Simulation summary

Crystal; Space group; Case; Method; Remark; Result
PdIn6; P4/mmm; -; r2SCAN; -; energy above hull 73 meV/atom
orthorhombic La₂Au₂Sn; Immm, #71; Au-197 Mossbauer data; r2SCAN; -; "quadrupole splitting (Au) 2.36 mm/s; field gradient Vzz (Au) 22.2 ×10²¹ V/m²; field gradient's asymmetry (Au) 0.18"
monoclinic Mo₂Cr₃C₂; C2/m, #12; -; r²SCAN+SOC; -; orbital moments (spins along [1 0 −0.92], Mo) 0.000 μB
rhombohedral ZrMn₃; R3̄m, #166; -; r²SCAN+SOC; -; "magnetic anisotropy constant 0.36 MJ/m³; magnetic anisotropy energy 0.048 meV per magnetic atom"
orthorhombic Sr₃AsN; Pnma, #62; -; r²SCAN+rVV10 and r²SCAN; -; hole polaron mass 1.3 m_e
tetragonal LaIrSiP; P4/nmm, #129; Ir-193 Mossbauer data; r2SCAN; -; "quadrupole splitting (Ir) 0.10 mm/s; field gradient Vzz (Ir) 0.66 ×10²¹ V/m²; field gradient's asymmetry (Ir) 0.00"
rutile-type TaO₂; -; -; r2SCAN; -; daylight through a 10 nm film 72 %
BaCa(CO3)2; P321; at 300 K; r2SCAN; -; "lattice thermal conductivity 1.6 W/(m K); lattice thermal diffusivity 0.80 mm²/s; heat capacity weighted anharmonic linewidth percent of frequency 3.4"
orthorhombic Ba₂P; Cmce, #64; -; r²SCAN+rVV10; -; resistivity times mean free path along worst axis 659 ×10⁻¹⁶ Ω m²
rhombohedral Ba₂SrTeO₆; R3̄, #148; point defect Ba_Sr, defect formation energy minimized over growth conditions; r²SCAN with HSE06 band edges; further charges may be stable; formation energy with Fermi level in mid gap 0.43 eV
NiMnTeS; R3m; -; r²SCAN+rVV10; -; "rms displacement at 298 K (S, c) 0.110 Å; rms displacement at 298 K (S, perpendicular to c) 0.119 Å"
Nb4AuSnB2; P-6m2; -; r2SCAN; -; "quadrupole coupling size (B) 0.077 MHz; highest NQR line (B) 0.039 MHz"